DFT results

Calculations on the reaction Si-C + CH3OH → Si-OCH3 + H-C of one molecule with one Si-C bond in silicon oxycarbide (amorphous, 9 at% C, 0 at% H, model formula Si$_{42}$C$_{10}$O$_{64}$) (at one 1.94 Å bond picked for a low transition state, with the attacked Si bonded to 3 O and 1 C, and the leaving C to 4 Si at angles of 106°, 110° and 114° to the bond, in the product) with r2SCAN+rVV10 (remark: the glass is a bond-switching model) yield a partial charge of the attacked silicon from Bader analysis of 3.23 e, an AIM charge on the departing carbon atom of -2.16 e, a partial charge (Bader) on the molecule's O of -1.38 e and a net atomic charge of the transferred H from Bader analysis of 0.04 e. Calculations on the clean GaN(10$\bar{1}$0) surface with an adsorbed Ta_5 cluster (minimum-energy configuration found, non-reacted with the surface) with DFT (PBEsol) (remark: the same calculation in r2SCAN+rVV10 missed its lab check; the intact adatom is only metastable; a larger cell may hold a lower, longer shape; rests on an intact structure that is metastable against reacting with the surface) yield an energy gain per atom on clustering of isolated adatoms (positive if clustering is favorable) of 0.50 eV and an adatom detachment energy (one atom, final state an isolated adatom) of 0.65 eV. Calculations on an O atom (bonded to 2 In and 1 Ga; 3.37 Å from the defect) at an O vacancy holding one H (charge -1; as H on metal; the missing O was bonded to 2 In and 1 Zn; nearest metals In at 1.8 Å, In at 1.9 Å, Zn at 2.2 Å, Ga at 3.3 Å and Zn at 3.5 Å) in a-InGaZnO$_4$ (cooling rate 3 K/ps) with r2SCAN meta-GGA (remark: such values missed their lab check; a learned potential made the glass; it may ionize in a larger cell; metals trap two of the electrons, and in HSE06 such forms are almost never as stable as charge +1) yield a NQCC C_Q for ¹⁷O of 5.59 MHz and a η (EFG) of 0.45. With LAK on r2SCAN geometries, we obtain for an O atom (bonded to 4 In; 3.16 Å from the defect) at an O vacancy holding two H (charge 0; as two H on metals; the missing O was bonded to 2 In, 1 Ga and 1 Zn; nearest metals In at 2.0 Å, In at 2.2 Å, Ga at 2.3 Å, Zn at 2.8 Å and Ga at 3.3 Å) in amorphous oxide with a metal composition of In:Ga:Zn = 3:1:2 (remark: such values missed their lab check; a learned potential made the glass; includes a lasting rearrangement of the glass) a NQCC C_Q for ¹⁷O of 1.04 MHz. Calculations on the Ruddlesden–Popper (RP) compound Ca$_5$Hf$_4$O$_{13}$ (stress-free, space group Cmc21) with r2SCAN+rVV10 (remark: not checked against measurements) yield an O character of the VBM of 0.93, a Hf-projected weight of the conduction band edge of 0.80, a Ca-projected weight of the conduction band edge of 0.13 and an O-projected weight of the conduction band edge of 0.07. With r2SCAN meta-GGA, we obtain for diffusion of the Al self-interstitial along the coincidence interface of NiAl(110) with N-terminated wurtzite AlN(000-1) (8:11 coincidence cell, rotation angle 12.4°, AlN strained by 3.7% and -2.7%) (remark: this method missed its lab check; an idealized interface; the defect's lowest form includes an antisite, and might come apart; may depend on the cell's width) a migration barrier along [1$\bar{1}$0] of 1.93 eV. With r2SCAN ΔSCF, we obtain for Hf on Al's site next to a vacancy of Al in alpha-Al2O3 (space group R-3c) (charge -2, atom: O with 3 Al at 1.75 to 1.84 Å, 2.1 Å from the defect) (remark: such values missed their lab check) an O 1s core-level binding energy shift from the defect-free crystal of -1.69 eV, an O 1s initial-state CLS vs. defect-free bulk of -1.89 eV and a screening contribution to the O 1s binding-energy shift with respect to the pristine crystal of 0.20 eV. With LAK on r2SCAN geometries, we obtain for an O atom (bonded to 3 Ga; 2.98 Å from the defect) at interstitial H (charge -1; as a hydroxyl; nearest metals Ga at 2.2 Å, Ga at 2.4 Å, In at 2.7 Å, In at 3.0 Å and Ga at 3.2 Å) in amorphous ternary oxide containing indium and gallium in a mole ratio of 1 to 5 (remark: such values missed their lab check; a learned potential made the glass; metals trap two of the electrons, and in HSE06 such forms are almost never as stable as charge +1; includes a lasting rearrangement of the glass; the sign means little, as η is near 1) a NQCC C_Q for ¹⁷O of -4.75 MHz. With r2SCAN meta-GGA, we obtain for Ta in an interstitial position in Si$_2$CN$_4$ (space group Aea2) a distance between Ta and its nearest neighbor N in the -3 charge state of 2.00 angstrom. Calculations on a Ga atom (bonded to 5 O at 1.91 to 2.00 Å) in amorphous oxide with a metal composition of In:Ga:Zn = 1:2:1 (pristine, quenched model 8) with LAK on r2SCAN geometries (remark: such values missed their lab check; a learned potential made the glass) yield a C_Q (e²qQ/h) of ⁷¹Ga of 22.6 MHz. Calculations on the reaction Ge-O + HBr → Ge-Br + H-O of one molecule with one Ge-O bond in amorphous GeO2 (at one 1.74 Å bond picked for a low transition state, with the attacked Ge bonded to 4 O, and the leaving O to 2 Ge at an angle of 131° to the bond) with r2SCAN+rVV10 (remark: this method missed its lab check on reaction energies; a learned potential made the glass; the attacked bond doesn't fully break) yield a ΔE$_{rxn}$ (vs. free molecule + empty glass, negative = favourable) of -0.39 eV. With rev-vdW-DF2, we obtain for the band of the twist of GeH2 bonded to Ge and Si (mixed with the wag of GeH2 bonded to Ge and Si; one mode per cell) at the reacting site after the step Ge2H6(g) → Ge2H5* + H* (at the two atoms of one dimer (bare Si and bare Si)) on otherwise H-covered Si(001)-2×1 (2.4 nm² cell) (remark: not checked against measurements; the product may have lower forms) an IR intensity per cell from the dynamic dipole normal to the surface of 22 km/mol. With PBEsol on HSE06 geometries, we obtain for a substitutional Ag impurity at the Hf site in monoclinic HfO$_2$ (space group P2$_1$/c) (charge 0, spin 1/2, about C1 symmetry, nucleus: Ag with 4 O at 1.94 to 2.01 Å, part of the defect, 3.0 Å from the atom with the most spin) a spin density integrated over the atom's Voronoi cell of 0.009 electrons. Calculations on Si–Si bond oxidation by ClO⁻ in water at a SiH(OH)-Si edge site of the H-capped Si10 cage cluster modeling Si(100) (3 additional explicit waters, etchant concentration 1 mol L⁻¹, via a stepwise oxidation mechanism, not the lowest route located) with ωB97M-V/C-PCM//B3LYP-D4 (remark: this method missed its lab check; only the oxidant's O transfer was searched, and its Cl transfer may be much faster) yield an overall free-energy barrier ΔG‡ (25 °C, largest climb from the reactants or any earlier minimum) of 54.8 kJ/mol. Calculations on a pair made of a substitutional B impurity at the Si site and antisite Si on the Hf sublattice in HfSiO$_4$ (space group I4$_1$/amd) (q = -1) with r2SCAN meta-GGA yield a Bader charge of one O atom 3.1 Å from the defect center of -1.48 e, a Bader charge of one Hf atom 3.2 Å from the defect center of 2.72 e, a Bader charge of one Hf atom 4.0 Å from the defect center of 2.73 e, an O Bader charge (mean of 2 atoms, 4.3 Å from defect centre) of -1.47 e, a Bader charge of one Si atom 5.0 Å from the defect center of 3.19 e and a Bader charge of one O atom 6.2 Å from the defect center of -1.46 e. With DFT (PBEsol), we obtain for perovskite NaTaO3 ((110) film at -2% biaxial strain, space group Pnma, pseudocubic axes a ≤ b) (remark: not checked against measurements) a unit-cell dimension a of 3.881 angstrom, a unit-cell dimension b of 3.881 angstrom, a cell parameter along the c axis of 3.813 angstrom, a V/Z of 57.38 Å3, a mean metal–anion–metal bridging angle between octahedra of 155.3 degrees and a greatest deviation of any interaxial angle from 90° of 2.0 degrees.